## RbK2BiBr6 [#146]
r²SCAN+rVV10 results
second-order elastic constant C11: 22.1 GPa
second-order elastic constant C12: 15.9 GPa
second-order elastic constant C13: 11.7 GPa
second-order elastic constant C33: 13.7 GPa
second-order elastic constant C44: 5.3 GPa
second-order elastic constant C14: -1.1 GPa

## CuSc6Se3S2 [#12]
DFT-r2SCAN results
second-order elastic constant C46: 16.9 GPa

## KNa2ScI6 [#146]
r²SCAN+rVV10 results
computed band gap: 2.83 eV

## NaBeH3 [#14]
DFT-r2SCAN results
E_form: -0.25 eV per atom

## NaPbPdF6 [#102]
DFT-r2SCAN results
sodium electric field gradient (Vzz): -0.62 ×10²¹ V/m²
sodium electric field gradient (EFG) asymmetry parameter: 0.89
unsigned quadrupole coupling constant (QCC) of Na: 1.57 MHz
highest ν_NQR(Na): 0.882 MHz
lead electric field gradient (Vzz): 12.7 ×10²¹ V/m²
lead electric field gradient (EFG) asymmetry parameter: 0.30

## NaBaP [P-62m]
r²SCAN+rVV10 results
hydrostatic pressure coefficient of the energy gap: -32.7 meV/GPa
computed band gap volume deformation potential: 1.21 eV
computed rate of change of the minimum vertical gap with the natural logarithm of volume: 1.21 eV
hydrostatic bulk modulus: 37.0 GPa

## SrNiPdAs2 [#119]
DFT-r2SCAN results
Ni 3d PDOS per atom integrated over occupied states: 9.0
EF-referenced center of mass of the occupied Ni 3d partial DOS: -1.62 eV
Pd 4d PDOS per atom integrated over occupied states: 9.3
EF-referenced center of mass of the occupied Pd 4d partial DOS: -3.67 eV
As 4s PDOS per atom integrated over occupied states: 1.7
EF-referenced center of mass of the occupied As 4s partial DOS: -11.68 eV

## Ti5TaCo6 [#71]
DFT-r2SCAN results
Fermi-level density of states: 0.63 per eV per atom